Calculated properties

DFT-r2SCAN gives Th2SbN2 (I4/mmm) (-3% biaxial strain in the (001) plane) a lowest zone-center optical phonon frequency (negative if imaginary) of 70.68 1/cm.

SCAN predicts that RuNiAl4 (R-3m, rhombohedral) (constrained to the RuNiSi4 lattice) has an electronic density of states near the Fermi level (within about 0.2 eV) of 0.490 states/eV per atom.

DFT-PBEsol predicts that CrFeCo4Ge2 (R-3m, rhombohedral) (under biaxial strain of -1% in the (0001) plane) has a lattice parameter a of 3.966 Å, a cell length c of 19.72 Å, a ρ of 9.066 g/cm3, an average nearest-neighbor distance ⟨d_NN⟩ of 2.416 Å, a d_min(Ge–first shell) of 2.406 Å and a largest Ge–ligand distance in the first coordination shell of 2.844 Å.

PBE0@PBE gives 4H-SiC (P63mc) (at 12 GPa) a calculated smallest direct gap of 5.089 eV. As measured, SiC (3C, F-43m) at ambient pressure has a smallest direct gap of 5.8 eV (X5v-X1c critical point transition, assigned with band calculation, reflectivity).

DFT-PBEsol gives FeGeSi (Ima2, orthorhombic) (AFM, alternating (100) planes) a volume of 12.8 Å³ per atom.

DFT-PBE gives MoSi2C3 (P3m1, trigonal) a volume of 11.3 Å³ per atom.

DFT-PBEsol predicts that SnSiS (P4/nmm, tetragonal) has a ρ of 4.966 g/cm3, an average nearest-neighbor distance ⟨d_NN⟩ of 2.630 Å, a lattice parameter a of 3.510 Å, a cell length c of 9.709 Å and a Sn-site bond length averaged over the 9 nearest neighbours of 2.962 Å.

DFT-PBEsol gives TlGaTi2S6 (Pmm2, orthorhombic) (under biaxial strain of +1.6% in the (001) plane) a lattice parameter a of 4.860 Å.

SevenNet-l3i5 (machine-learned potential) predicts that Ti3Cr3Al2C4 (P-3m1, trigonal) has a lowest zone-center optical phonon frequency (negative if imaginary) of 53.06 1/cm.

DFT-PBE predicts that MgCuO2 (Cm) has an E_form of -1.51 eV/atom.

GW (G0W0 from LDA) predicts that BaSrO2 (P4/mmm, tetragonal) has a calculated smallest direct gap of 4.065 eV.

RPBE gives rhombohedral FeF3 (R-3c) (remark: not the ground state) a magnetization M of 1.25 μB/atom.